Computed values

rutile-structured TiO2 with Ti-site co-substitution of 1 Er and 1 Ta per 16-f.u. supercell, most stable of the configurations tested, unstressed, monoclinic Cm, axes as in ideal rutile with a ≤ b; DFT-PBEsol (remark: the same calculation in PBEsol on the r2SCAN+rVV10 structure missed its lab check; the rutile cell can't hold a distortion that may lower it); ε∞,aa 6.87; optical dielectric constant along the b axis 6.87; ε∞ along c 7.96
Sr4Ti3O10:Pb (Ruddlesden-Popper structure, 2 Pb in place of Sr per 2 f.u.), lowest-energy configuration found, zero stress, SG P1, ideal RP-cell axes a ≤ b; DFT-PBEsol (remark: the same calculation in PBEsol on the r2SCAN+rVV10 structure missed its lab check); ε∞,aa 6.38; optical dielectric constant along the b axis 6.22; ε∞ along c 6.17